Calculated properties

r2SCAN+rVV10 gives C2FLa2 (C2/c, monoclinic) a mean atomic volume of 18.9 Å³/atom.

r2SCAN+U+rVV10 predicts that CaCuF4 (I4/mcm, tetragonal) has a formation energy from the elements of -3.10 eV/atom.

PBEsol+DMFT at 600 K with a fixed double counting predicts that Co2Ga4Mn (P4/mmm, tetragonal) has a DMFT magnetic-ion character of the band-edge states (lesser of the two edge values, 0 if there is no gap or a broad band defines it) of 0.00 % and an average long-lived magnetic moment of the Mn atoms from DMFT of 2.27 μB.

r2SCAN+DMFT at 600 K with a fixed double counting predicts that Pt4Si (Pbcm, orthorhombic) (double counting: fixed, bands: r2scan, kelvin: 600) has a DMFT magnetic-ion character of the band-edge states (lesser of the two edge values, 0 if there is no gap or a broad band defines it) of 0.00 %.